Simulation summary

Calculations on the reaction Ru(chd)(CO)3(g) + 3 O3(g) → Ru(s) + C6H6(g) + 3 CO2(g) + H2(g) + 3 O2(g) (chd: 1,3-cyclohexadiene) with CCSD(T) with measured sublimation enthalpies yield an enthalpy of reaction at 298 K of -11.58 eV.
With CCSD(T) with measured sublimation enthalpies, we obtain for the reaction MoF5(g) + 5/4 CH3OH(g) → Mo(s) + 5/4 CO(g) + 5 HF(g) an enthalpy of reaction at 298 K of 0.08 eV.
With ωB97M-V with measured sublimation enthalpies, we obtain for the reaction AlH3(N(CH3)3)(g) + 1/2 [RhCl(CO)2]2(g) → Rh(s) + AlCl(g) + N(CH3)3(g) + 2 CO(g) + 3/2 H2(g) (remark: this method missed its lab check) an enthalpy of reaction at 298 K of 1.00 eV.